Task: estimate the spin-polarised G0W0@HSE06 result for monoclinic iron monoxide [No. 11] (start: HSE06).
Answer: HSE06+G0W0 offset of the lowest empty d level above the conduction band minimum 2.23 eV

Task: estimate the spin-polarised G0W0@HSE06 result for CdCrF4 [I4/mcm] (start: HSE06).
Answer: HSE06+G0W0 offset of the lowest empty d level above the conduction band minimum 2.50 eV

Q: What does spin-polarised G0W0@HSE06 give for MgCoFe4O8 [C2/m]?
A: The HSE06+G0W0 offset of the lowest empty d level above the conduction band minimum is 0.00 eV.

Task: estimate the spin-polarised G0W0@HSE06 result for rock-salt nickelous oxide (start: HSE06).
Answer: HSE06+G0W0 offset of the lowest empty d level above the conduction band minimum 0.52 eV

Task: estimate the spin-polarised G0W0@HSE06 result for manganosite (manganous oxide) (start: HSE06).
Answer: HSE06+G0W0 offset of the lowest empty d level above the conduction band minimum 2.03 eV

Q: What does spin-polarised G0W0@HSE06 give for NiMnS2 [R-3m] (start: HSE06)?
A: The HSE06+G0W0 offset of the lowest empty d level above the conduction band minimum is 0.00 eV.

Task: estimate the spin-polarised G0W0@HSE06 result for cubic ferric fluoride [No. 221].
Answer: HSE06+G0W0 offset of the lowest empty d level above the conduction band minimum 0.00 eV

Q: What does spin-polarised G0W0@HSE06 give for SrCrHO2 [P4/mmm]?
A: The HSE06+G0W0 offset of the lowest empty d level above the conduction band minimum is 0.00 eV.

Q: What does spin-polarised G0W0@HSE06 give for La2CoMnO6 [R-3] (start: HSE06)?
A: The HSE06+G0W0 offset of the lowest empty d level above the conduction band minimum is 0.00 eV.

Q: What does spin-polarised G0W0@HSE06 give for orthorhombic iron difluoride [No. 61] (start: HSE06)?
A: The HSE06+G0W0 offset of the lowest empty d level above the conduction band minimum is 1.57 eV.

Q: What does spin-polarised G0W0@HSE06 give for CrO [C2] (start: HSE06)?
A: The HSE06+G0W0 offset of the lowest empty d level above the conduction band minimum is 0.00 eV.

Q: What does spin-polarised G0W0@HSE06 give for O3-type NaCrS2 [R-3m] (start: HSE06)?
A: The HSE06+G0W0 offset of the lowest empty d level above the conduction band minimum is 0.00 eV.